Q: What does DFT-r2SCAN give for Cu1 Pb1 Se3 Y1 [Cmcm]?
A: The mean Bader atomic volume of lead is 24.9 Å³, the mean Bader atomic volume of yttrium is 14.9 Å³, the mean Bader atomic volume of copper is 14.3 Å³ and the mean Bader atomic volume of selenium is 30.6 Å³.

Task: estimate the DFT-r2SCAN result for H5 K1 Na4 [C2/m].
Answer: mean Bader atomic volume of potassium 21.2 Å³, mean Bader atomic volume of sodium 10.3 Å³ and mean Bader atomic volume of hydrogen 18.7 Å³

Q: What does r²SCAN+rVV10 give for Ba2 Bi2 In2 P1 [C2/m]?
A: The mean Bader atomic volume of barium is 29.4 Å³, the mean Bader atomic volume of indium is 27.2 Å³, the mean Bader atomic volume of bismuth is 41.9 Å³ and the mean Bader atomic volume of phosphorus is 31.7 Å³.

Q: What does DFT-r2SCAN give for Gd2 O2 Te1 [I4/mmm]?
A: The mean Bader atomic volume of gadolinium is 16.1 Å³, the mean Bader atomic volume of oxygen is 13.0 Å³ and the mean Bader atomic volume of tellurium is 41.0 Å³.